Calculated properties

r2SCAN predicts that the (100) surface of Ni2GeSi (P21) (4.6 Å film) (remark: doubtful: it includes the strain energy of another functional's geometry) has a surface energy of 0.72 J/m².
PBEsol predicts that ordered PbHf₀.₂₅Zr₀.₇₅O₃ (No. 107) has a density of 8.542 g/cm³, a mean distance to the nearest neighbour of 2.129 Å, a lattice constant a of 8.226 Å, a lattice constant c of 8.463 Å, a mean distance from Hf to its 6 nearest neighbours of 2.078 Å and a mean distance from Zr to its 6 nearest neighbours of 2.096 Å.
PBEsol predicts that a neutral N interstitial in fluorite-type CoSi2 (Fm-3m) (24-atom cell) has a density of states within about 0.4 eV of the Fermi level of 0.296 states/eV per atom.
PBEsol predicts that HfWTe8 (P422) has a density of states within about 0.2 eV of the Fermi level of 0.305 states/eV per atom.
r2SCAN predicts that a (001)-oriented surface of TiGeSi (No. 15) (film 10.7 angstroms in thickness) has a density of states within about 0.2 eV of the Fermi level of 0.566 states/eV per atom.
PBE+D3(BJ) gives HfSnTe4 (P2/m) a density of states within about 0.4 eV of the Fermi level of 0.493 states/eV per atom.
LDA gives oxygen-site nitrogen (NO) (site 1 of 2) in ordered Ge₀.₅Si₀.₅O₂ (No. 20) (1 out of 16) a net spin moment of the cell of 1 μB and a largest spin moment on one atom of 0.545 μB.
PBE+D3(BJ) gives an atomically thin sheet of ordered InTe₀.₅Se₀.₅ (No. 8) (1L) (remark: doubtful) an ionization potential of 5.60 eV.